| formula | space group | method | remark | result |
|---|---|---|---|---|
| As9MgMnSb3Sn6Zn4 | P1, no. 1 | r2SCAN+rVV10 | the magnetic order is undecided | maximum local magnetic moment 4.14 μ_B; saturation magnetisation μ_0M_s 0.09 T |
| BiTi3 | I4/mmm, no. 139 | DFT (PBEsol) | - | maximum local magnetic moment 0.47 μ_B; saturation magnetisation μ_0M_s 0.13 T; absolute value of the spin polarization at E_F 26 %; E(lowest non-FM order) − E(FM) 12 meV per magnetic atom |
| Al8Fe5 | I4/m, no. 87 | r2SCAN meta-GGA | - | maximum local magnetic moment 2.55 μ_B; saturation magnetisation μ_0M_s 0.00 T; absolute value of the spin polarization at E_F 0.00 %; E(lowest non-FM order) − E(FM) -20 meV per magnetic atom |
| Ga3Ir2MnRh2 | F-43m, no. 216 | r2SCAN meta-GGA | - | maximum local magnetic moment 3.89 μ_B; saturation magnetisation μ_0M_s 0.49 T; absolute value of the spin polarization at E_F 26 %; E(lowest non-FM order) − E(FM) 37 meV per magnetic atom |
| Cu21W11Se4S40 | P1 | r2SCAN meta-GGA | the magnetic order is undecided | maximum local magnetic moment 0.05 μ_B; saturation magnetisation μ_0M_s 0.00 T |
| NiPt2Rh3 | P4/mmm, no. 123 | r2SCAN meta-GGA | the magnetic order is undecided | maximum local magnetic moment 0.99 μ_B; saturation magnetisation μ_0M_s 0.25 T; absolute value of the spin polarization at E_F 14 %; E(lowest non-FM order) − E(FM) 3 meV per magnetic atom |
| InSr5 | P21/c, no. 14 | r2SCAN meta-GGA | - | maximum local magnetic moment 0.22 μ_B; saturation magnetisation μ_0M_s 0.03 T; absolute value of the spin polarization at E_F 48 % |
| AgAtMn12Se12 | R3, no. 146 | HSE06 hybrid DFT | - | maximum local magnetic moment 4.40 μ_B; saturation magnetisation μ_0M_s 0.00 T |
| BaGd12Cu3O23F | P1 | HSE06 hybrid DFT | the magnetic order is undecided | maximum local magnetic moment 6.87 μ_B; saturation magnetisation μ_0M_s 0.00 T; E(lowest non-FM order) − E(FM) -2 meV per magnetic atom |
| F2GdKO | Pnma, no. 62 | r2SCAN meta-GGA | - | maximum local magnetic moment 6.81 μ_B; saturation magnetisation μ_0M_s 0.00 T; E(lowest non-FM order) − E(FM) -1 meV per magnetic atom |
| Be7Co4SiTa3 | Fm-3m, no. 225 | r2SCAN meta-GGA | the magnetic order is undecided | maximum local magnetic moment 0.40 μ_B; saturation magnetisation μ_0M_s 0.00 T; absolute value of the spin polarization at E_F 0.00 %; E(lowest non-FM order) − E(FM) -1 meV per magnetic atom |
| MoNiP6 | C2/m, no. 12 | r2SCAN meta-GGA | the magnetic order is undecided | maximum local magnetic moment 1.26 μ_B; saturation magnetisation μ_0M_s 0.17 T; absolute value of the spin polarization at E_F 76 % |
| Ba4Mn4O28P7Sb | P1, no. 1 | r2SCAN+U | - | maximum local magnetic moment 4.24 μ_B; saturation magnetisation μ_0M_s 0.00 T; E(lowest non-FM order) − E(FM) -3 meV per magnetic atom |
| Al5Ca7Ti6 | P-4m2, no. 115 | r2SCAN meta-GGA | the magnetic order is undecided | maximum local magnetic moment 0.30 μ_B; saturation magnetisation μ_0M_s 0.00 T; absolute value of the spin polarization at E_F 8 % |
| Mo4Na3O12 | R-3, no. 148 | r2SCAN+U | the magnetic order is undecided | maximum local magnetic moment 1.66 μ_B; saturation magnetisation μ_0M_s 0.13 T; E(lowest non-FM order) − E(FM) 0.0 meV per magnetic atom |
| CuO6Se2 | Cc, no. 9 | r2SCAN+U+rVV10 | the magnetic order is undecided | maximum local magnetic moment 0.73 μ_B; saturation magnetisation μ_0M_s 0.09 T; E(lowest non-FM order) − E(FM) 0.0 meV per magnetic atom |
| NiS49Ta24 | Cm, no. 8 | r2SCAN meta-GGA | the magnetic order is undecided | maximum local magnetic moment 0.36 μ_B; saturation magnetisation μ_0M_s 0.02 T; absolute value of the spin polarization at E_F 11 % |
| Co2Ge3SbO12 | Cmm2 | r2SCAN+U | - | maximum local magnetic moment 0.91 μ_B; saturation magnetisation μ_0M_s 0.00 T; E(lowest non-FM order) − E(FM) -4 meV per magnetic atom |
| Lu2YC | Immm | r2SCAN+D4 | - | maximum local magnetic moment 0.20 μ_B; saturation magnetisation μ_0M_s 0.00 T; absolute value of the spin polarization at E_F 0.00 %; E(lowest non-FM order) − E(FM) -11 meV per magnetic atom |
| CoRuAlSi | P4mm | r2SCAN meta-GGA | the magnetic order is undecided | maximum local magnetic moment 0.69 μ_B; saturation magnetisation μ_0M_s 0.12 T; absolute value of the spin polarization at E_F 23 %; E(lowest non-FM order) − E(FM) 2 meV per magnetic atom |
| B2Cr3 | Cmmm, no. 65 | r2SCAN meta-GGA | - | maximum local magnetic moment 1.76 μ_B; saturation magnetisation μ_0M_s 0.12 T; absolute value of the spin polarization at E_F 39 %; E(lowest non-FM order) − E(FM) -39 meV per magnetic atom |
| AgCu3O4 | Pmmm | r2SCAN meta-GGA | the magnetic order is undecided | maximum local magnetic moment 0.47 μ_B; saturation magnetisation μ_0M_s 0.00 T; absolute value of the spin polarization at E_F 0.00 %; E(lowest non-FM order) − E(FM) -14 meV per magnetic atom |
| Ti9O17 | Cm | r2SCAN meta-GGA | - | maximum local magnetic moment 0.45 μ_B; saturation magnetisation μ_0M_s 0.06 T; absolute value of the spin polarization at E_F 61 % |
| NiO7Se2 | C2/c, no. 15 | r2SCAN+U+rVV10 | - | maximum local magnetic moment 1.72 μ_B; saturation magnetisation μ_0M_s 0.00 T; E(lowest non-FM order) − E(FM) -1.9 meV per magnetic atom |
| CuHgTi2 | P4mm, no. 99 | r2SCAN meta-GGA | the magnetic order is undecided | maximum local magnetic moment 0.96 μ_B; saturation magnetisation μ_0M_s 0.06 T; absolute value of the spin polarization at E_F 13 %; E(lowest non-FM order) − E(FM) 0.3 meV per magnetic atom |
| Ti7Pd11In2 | I4/mmm | r2SCAN meta-GGA | the magnetic order is undecided | maximum local magnetic moment 0.81 μ_B; saturation magnetisation μ_0M_s 0.00 T; absolute value of the spin polarization at E_F 0.00 %; E(lowest non-FM order) − E(FM) -6 meV per magnetic atom |
| Mn4GeSb | P4mm | r2SCAN meta-GGA | - | maximum local magnetic moment 4.02 μ_B; saturation magnetisation μ_0M_s 0.00 T; absolute value of the spin polarization at E_F 0.00 %; E(lowest non-FM order) − E(FM) -75 meV per magnetic atom |
| LiGdMgN2 | P3m1 | r2SCAN meta-GGA | the magnetic order is undecided | maximum local magnetic moment 6.89 μ_B; saturation magnetisation μ_0M_s 1.32 T; E(lowest non-FM order) − E(FM) 0.0 meV per magnetic atom |
| WCrSn | I4/mmm | r2SCAN meta-GGA | - | maximum local magnetic moment 1.56 μ_B; saturation magnetisation μ_0M_s 0.00 T; absolute value of the spin polarization at E_F 0.00 %; E(lowest non-FM order) − E(FM) -59.6 meV per magnetic atom |
| As16Ba7Fe8O44Zn | Pm, no. 6 | r2SCAN+U | - | maximum local magnetic moment 3.73 μ_B; saturation magnetisation μ_0M_s 0.00 T; E(lowest non-FM order) − E(FM) -177 meV per magnetic atom |
| La15Ge9O | P63mc | r2SCAN meta-GGA | the magnetic order is undecided | maximum local magnetic moment 0.11 μ_B; saturation magnetisation μ_0M_s 0.04 T; absolute value of the spin polarization at E_F 20 % |
| NiPt2Rh | P4/mmm, no. 123 | r2SCAN meta-GGA | - | maximum local magnetic moment 1.03 μ_B; saturation magnetisation μ_0M_s 0.58 T; absolute value of the spin polarization at E_F 51 %; E(lowest non-FM order) − E(FM) 19 meV per magnetic atom |